Simulation summary

| compound | space group | theory | result |
|---|---|---|---|
| In2Ir4SrGe4 | I-42m | r²SCAN with spin–orbit coupling | valence-band spin-splitting energy 21 meV; coefficient α of the SOC-induced valence-band spin splitting 0.56 eV Å; conduction-band spin splitting 34 meV; linear spin-splitting coefficient of the conduction band 0.46 eV Å |
| ZnTe | P42/mnm | r²SCAN with spin–orbit coupling | valence-band spin-splitting energy 0.00 meV; coefficient α of the SOC-induced valence-band spin splitting 0.00 eV Å; conduction-band spin splitting 0.00 meV; linear spin-splitting coefficient of the conduction band 0.00 eV Å |
| RhBO3 | R-3c | r²SCAN with spin–orbit coupling | valence-band spin-splitting energy 0.00 meV; coefficient α of the SOC-induced valence-band spin splitting 0.00 eV Å; conduction-band spin splitting 0.00 meV; linear spin-splitting coefficient of the conduction band 0.00 eV Å |
| HfO2 | C2/m | r²SCAN with spin–orbit coupling | valence-band spin-splitting energy 0.00 meV; coefficient α of the SOC-induced valence-band spin splitting 0.00 eV Å; conduction-band spin splitting 0.00 meV; linear spin-splitting coefficient of the conduction band 0.00 eV Å |
| CsAlThS4 | P21/m | r²SCAN with spin–orbit coupling | valence-band spin-splitting energy 0.00 meV; coefficient α of the SOC-induced valence-band spin splitting 0.00 eV Å; conduction-band spin splitting 0.00 meV; linear spin-splitting coefficient of the conduction band 0.00 eV Å |
| C17H17NO4Zn | C2 | r²SCAN with spin–orbit coupling | valence-band spin-splitting energy 0.00 meV; conduction-band spin splitting 0.00 meV |
| Ba3In2As4 | Pnnm | r²SCAN with spin–orbit coupling | valence-band spin-splitting energy 0.00 meV; coefficient α of the SOC-induced valence-band spin splitting 0.00 eV Å; conduction-band spin splitting 0.00 meV; linear spin-splitting coefficient of the conduction band 0.00 eV Å |
| GaInSr2S5 | Cmc21 | r²SCAN with spin–orbit coupling | valence-band spin-splitting energy 12 meV; coefficient α of the SOC-induced valence-band spin splitting 0.26 eV Å; conduction-band spin splitting 0.00 meV |
| Mg3N2 | R-3c | r²SCAN with spin–orbit coupling | valence-band spin-splitting energy 0.00 meV; coefficient α of the SOC-induced valence-band spin splitting 0.00 eV Å; conduction-band spin splitting 0.00 meV; linear spin-splitting coefficient of the conduction band 0.00 eV Å |
| C9H8N2S5 | P-1 | r²SCAN with spin–orbit coupling | valence-band spin-splitting energy 0.00 meV; coefficient α of the SOC-induced valence-band spin splitting 0.00 eV Å; conduction-band spin splitting 0.00 meV; linear spin-splitting coefficient of the conduction band 0.00 eV Å |
| NbRbCs2Br8 | P2/m | r²SCAN with spin–orbit coupling | valence-band spin-splitting energy 0.00 meV; coefficient α of the SOC-induced valence-band spin splitting 0.00 eV Å; conduction-band spin splitting 0.00 meV; linear spin-splitting coefficient of the conduction band 0.00 eV Å |
| BaTlPS4 | P21/m | r²SCAN with spin–orbit coupling | valence-band spin-splitting energy 0.00 meV; coefficient α of the SOC-induced valence-band spin splitting 0.00 eV Å; conduction-band spin splitting 0.00 meV; linear spin-splitting coefficient of the conduction band 0.00 eV Å |
| CuC8H16S4I | I4 | r²SCAN with spin–orbit coupling | valence-band spin-splitting energy 6 meV; conduction-band spin splitting 2 meV |
| Sr5V3O12Cl | P63/m | r²SCAN with spin–orbit coupling | valence-band spin-splitting energy 0.00 meV; coefficient α of the SOC-induced valence-band spin splitting 0.00 eV Å; conduction-band spin splitting 0.00 meV; linear spin-splitting coefficient of the conduction band 0.00 eV Å |
| CuLi3H4 | Pmn21 | r²SCAN with spin–orbit coupling | valence-band spin-splitting energy 8 meV; coefficient α of the SOC-induced valence-band spin splitting 0.09 eV Å; conduction-band spin splitting 4 meV |
| Rb10O3Br4 | I4/mmm | r²SCAN with spin–orbit coupling | valence-band spin-splitting energy 0.00 meV; coefficient α of the SOC-induced valence-band spin splitting 0.00 eV Å; conduction-band spin splitting 0.00 meV; linear spin-splitting coefficient of the conduction band 0.00 eV Å |
| C12H19NO6 | P21 | r²SCAN with spin–orbit coupling | valence-band spin-splitting energy 0.00 meV; conduction-band spin splitting 0.00 meV |
| ScCaF5 | C2/c | r²SCAN with spin–orbit coupling | valence-band spin-splitting energy 0.00 meV; coefficient α of the SOC-induced valence-band spin splitting 0.00 eV Å; conduction-band spin splitting 0.00 meV; linear spin-splitting coefficient of the conduction band 0.00 eV Å |
| UPdPbO6 | P-31c | r²SCAN with spin–orbit coupling | valence-band spin-splitting energy 0.00 meV; coefficient α of the SOC-induced valence-band spin splitting 0.00 eV Å; conduction-band spin splitting 0.00 meV; linear spin-splitting coefficient of the conduction band 0.00 eV Å |
| TiMg4N4 | P-1 | r²SCAN with spin–orbit coupling | valence-band spin-splitting energy 0.00 meV; coefficient α of the SOC-induced valence-band spin splitting 0.00 eV Å; conduction-band spin splitting 0.00 meV; linear spin-splitting coefficient of the conduction band 0.00 eV Å |
| Bi4O5Br2 | P21 | r²SCAN with spin–orbit coupling | valence-band spin-splitting energy 9 meV; conduction-band spin splitting 36 meV; linear spin-splitting coefficient of the conduction band 0.47 eV Å |
| PbInCl3 | R-3 | r²SCAN with spin–orbit coupling | valence-band spin-splitting energy 0.00 meV; coefficient α of the SOC-induced valence-band spin splitting 0.00 eV Å; conduction-band spin splitting 0.00 meV; linear spin-splitting coefficient of the conduction band 0.00 eV Å |
| Ti5PtBa6O18 | P3m1 | r²SCAN with spin–orbit coupling | valence-band spin-splitting energy 0.00 meV; conduction-band spin splitting 10 meV; linear spin-splitting coefficient of the conduction band 0.12 eV Å |
| α-Cd3TeO6 | - | r²SCAN with spin–orbit coupling | valence-band spin-splitting energy 0.00 meV; coefficient α of the SOC-induced valence-band spin splitting 0.00 eV Å; conduction-band spin splitting 0.00 meV; linear spin-splitting coefficient of the conduction band 0.00 eV Å |
| CaAl2Se4 | I422 | r²SCAN with spin–orbit coupling | valence-band spin-splitting energy 11 meV; conduction-band spin splitting 2 meV |
| CdYLiCl6 | P-31c | r²SCAN with spin–orbit coupling | valence-band spin-splitting energy 0.00 meV; coefficient α of the SOC-induced valence-band spin splitting 0.00 eV Å; conduction-band spin splitting 0.00 meV; linear spin-splitting coefficient of the conduction band 0.00 eV Å |
| PaLiSb2S6 | R3 | r²SCAN with spin–orbit coupling | valence-band spin-splitting energy 13 meV; coefficient α of the SOC-induced valence-band spin splitting 0.25 eV Å; conduction-band spin splitting 120 meV; linear spin-splitting coefficient of the conduction band 0.63 eV Å |
| WSr3O6 | P21/c | r²SCAN with spin–orbit coupling | valence-band spin-splitting energy 0.00 meV; coefficient α of the SOC-induced valence-band spin splitting 0.00 eV Å; conduction-band spin splitting 0.00 meV; linear spin-splitting coefficient of the conduction band 0.00 eV Å |
| HfTaAs3O12 | R3c | r²SCAN with spin–orbit coupling | valence-band spin-splitting energy 0.00 meV; conduction-band spin splitting 8 meV; linear spin-splitting coefficient of the conduction band 0.11 eV Å |
| SiO2 | C2/c | r²SCAN with spin–orbit coupling | valence-band spin-splitting energy 0.00 meV; coefficient α of the SOC-induced valence-band spin splitting 0.00 eV Å; conduction-band spin splitting 0.00 meV; linear spin-splitting coefficient of the conduction band 0.00 eV Å |
| β-BaHfP2O8 | - | r²SCAN with spin–orbit coupling | valence-band spin-splitting energy 0.00 meV; coefficient α of the SOC-induced valence-band spin splitting 0.00 eV Å; conduction-band spin splitting 0.00 meV; linear spin-splitting coefficient of the conduction band 0.00 eV Å |
| KYSe2 | R-3m | r²SCAN with spin–orbit coupling | valence-band spin-splitting energy 0.00 meV; coefficient α of the SOC-induced valence-band spin splitting 0.00 eV Å; conduction-band spin splitting 0.00 meV; linear spin-splitting coefficient of the conduction band 0.00 eV Å |